Calculated properties

- Sc4Se3Te3, freestanding sheet: r2SCAN (remark: doubtful) mean electron mass 0.55 m_e
- triclinic LiCrMn3O8 (#2): PBEsol volume 11 Å³/atom
- InAlNSb (P3m1): LDA volume 21 Å³/atom
- ZrSi (Cmmm): PBEsol (remark: doubtful: it includes the strain energy of another functional's geometry) energy of formation -0.6 eV/atom; vs measured: ZrSi (phase not stated): formation enthalpy -149.5 kJ/mol
- orthorhombic Nb3Mo2CN4 (#38), -1.5% biaxial strain in the (001) plane: WC volume 10 Å³/atom
- monoclinic Au2Ag3Pd3In2 (#6), Pm order with 42% unlike pairs: PBEsol density of states within about 0.2 eV of the Fermi level 0.316 states/eV per atom, energy relative to the Pm order with 67% unlike pairs -35.15 meV/atom
- monoclinic SnSSe (#12), -0.75% uniaxial strain along [010]: HSE06@PBE calculated smallest direct gap 1.712 eV
- hexagonal FeNiP (#189): LDA density of states within about 0.2 eV of the Fermi level 0.612 states/eV per atom, spin polarisation near the Fermi level -66.29 %, largest spin moment on one atom 1.282 μB
- tetragonal SnSiGe2 (#122), -1% uniaxial strain along [001]: GFN1-xTB (tight binding) (remark: without LO-TO splitting) top optical phonon 357 cm-1
- PbF4, freestanding sheet: PBE0 calculated band gap 5.1 eV
- wurtzite LiCl, +4.5% shear strain between [0001] and [11-20]: PBE+D3 calculated band gap 6.1 eV; vs measured: unstrained LiCl (phase not stated): band gap 9.4 eV (minimum gap)
- Hg2Cd2S3Se (P3m1), -0.5% biaxial strain in the (11-20) plane: Stillinger-Weber (force field) energy relative to the unstrained cell 0.448 meV/atom, mean in-plane stress, positive in tension -0.568 GPa
- tetragonal PtNiCu6 (#123): PBEsol calculated band gap 0.0 eV
- Pt3PdGe2Si2 (Pm), +1% biaxial strain in the (001) plane: SevenNet-0 (machine-learned potential) volume 16 Å³/atom
- orthorhombic CsLuZr2O6 (#38), at 1.5 GPa: PBEsol mean electron mass 1.11 m_e
- orthorhombic Co2VO3F3 (#31): PBE+U largest spin moment on one atom 2.740 μB